r2SCAN gives the (100) facet of tetragonal Hf3MgN4 in I4/mmm an adsorption energy of intact CH4 (r²SCAN) of -0.12 eV. r2SCAN predicts that the (21-31) surface of Sr6Nb7O21 in R-3 has an adsorption energy of intact CH4 (r²SCAN) of -0.24 eV. r2SCAN gives the (101) facet of orthorhombic Zn2IrCa in Pnma an adsorption energy of intact CH4 (r²SCAN) of -0.19 eV. r2SCAN predicts that the (11-20) facet of Chevrel-phase lanthanum molybdenum sulfide has an adsorption energy of intact CH4 (r²SCAN) of -0.24 eV. r2SCAN gives the (100) surface of BaTaO3 in Pm-3m an adsorption energy of intact CH4 (r²SCAN) of -0.14 eV. r2SCAN gives the (111) facet of cubic SnSi23 in Pm-3n an adsorption energy of intact CH4 (r²SCAN) of -0.07 eV. r2SCAN predicts that the (010) facet of orthorhombic La3LiGe3 in Cmcm has an adsorption energy of intact CH4 (r²SCAN) of -0.19 eV. r2SCAN gives the (110) facet of beta-Mg24Y5 an adsorption energy of intact CH4 (r²SCAN) of -0.23 eV.